CsRbNa$_2$Se$_2$ in P4mm, No. 99
functional: PBEsol
calculated minimum vertical band gap: 2.056 eV

Mo$_2$WB$_6$ in R$\bar{3}$m, No. 166
functional: PBEsol
cell volume per atom: 8.7 Å³ per atom

ZnSbP in I2$_1$2$_1$2$_1$, No. 24
functional: PBEsol
remark: without LO-TO splitting
highest phonon wavenumber at q = 0 (without LO–TO splitting): 345 cm^-1

InAlP2 in P3m1, +3% biaxial strain in the (0001) plane
functional: r2SCAN
remark: without LO-TO splitting
highest phonon wavenumber at q = 0 (without LO–TO splitting): 408 cm^-1

VMnIn$_2$ in F$\bar{4}$3m, No. 216
functional: PBEsol
remark: doubtful
heat of formation: 0.35 eV/atom

CsRb$_3$S$_2$ in P$\bar{4}$m2, No. 115
functional: PBEsol
single-crystal elastic constant C13: 10.46 GPa
single-crystal elastic constant C33: 30.13 GPa
single-crystal elastic constant C44: 5.87 GPa
Poisson's ratio from the Hill-averaged bulk and shear moduli: 0.313
polycrystalline P-wave velocity: 2.883 km/s
transverse elastic wave velocity in the polycrystal: 1.504 km/s

TiPdAl in P$\bar{6}$2m, No. 189
functional: PBEsol
K$_0$: 142 GPa

Ag2CdSiSTe3 in Cm
functional: PBEsol
elastic-constant Debye temperature T$_D$: 180.4 K

LiNbO3-type MgTiO$_3$ in R3c, No. 161, -1.5% uniaxial strain along [0001], other dimensions held
functional: PBEsol+U
calculated bandgap: 3.74 eV
measured: unstrained MgTiO3 (R-3): band gap = 3.7 eV (298 K)

Nb2CSb in P63/mmc, on the lattice of Hf2CSb
functional: HSE06
calculated bandgap: 0.00 eV

CaLaRhCu in Amm2, No. 38
functional: r2SCAN
softest optical mode frequency at q = 0 (negative if unstable): 71.51 cm^-1

HfCu$_4$Pt in F$\bar{4}$3m, No. 216
functional: LAK
remark: doubtful: it includes the strain energy of another functional's geometry
heat of formation: -0.37 eV/atom